Simulation summary

Within harmonic transition-state theory on RPBE//rev-vdW-DF2, *CHCCH → *CHCC + *H over Mo(321) is found to have a log10 of the forward rate constant in s⁻¹ at 200 °C of 7.5, a log10 of the forward rate constant in s⁻¹ at 300 °C of 8.5, a log10 of the forward rate constant in s⁻¹ at 400 °C of 9.3 and a log10 of the backward rate constant in site⁻¹ s⁻¹ at 300 °C and unit coverages of 2.9.
the reaction Ru(PhEt)(chd)* → Ru(chd)* + PhEt* on Ru(0001) precovered with 0.6 PhEt per nm² (1.59 nm² cell, PhEt: ethylbenzene, chd: 1,3-cyclohexadiene) was studied in harmonic transition-state theory on optB88-vdW//rev-vdW-DF2 (remark: the same calculation in rev-vdW-DF2 missed its lab check on clean surfaces' barriers; DFT didn't follow the whole path; may be too fast, as any rise to the separated fragments isn't counted), where its log10 of the forward rate constant in s⁻¹ at 200 °C equals 3.4, its log10 of the forward rate constant in s⁻¹ at 300 °C equals 5.0 and its log10 of the forward rate constant in s⁻¹ at 400 °C equals 6.2.